## alpha-Al2O3 [R-3c], Ca on Al's site next to N on O's site, charge -1, spin 1/2, about C1 symmetry, nucleus: O with 4 Al at 1.85 to 1.97 Å, 2.63 Å from the atom with the most spin
r2SCAN on HSE06 geometries results
remark: in a test radical the isotropic part was over 25% off the all-electron value
¹⁷O isotropic hyperfine coupling constant: -12.2 MHz
A_dip(¹⁷O) (A∥ = A_iso + 2A_dip): -4.61 MHz

## beta-Ga2O3 [C2/m], Ca–Sn complex (CaGa–SnGa), charge +1, spin 1/2, on the Ga site with 6 O at a mean 2.00 Å and the Ga site with 6 O at a mean 2.00 Å, about C1 symmetry, nucleus: O with 3 Ga at 1.84 to 1.97 Å, 2.78 Å from the atom with the most spin
PBEsol on HSE06 geometries results
¹⁷O isotropic hyperfine coupling constant: -11.8 MHz
A_dip(¹⁷O) (A∥ = A_iso + 2A_dip): -18.7 MHz
C_Q(¹⁷O): 3.16 MHz
N↑ − N↓ in the atom's Voronoi cell: 0.119 electrons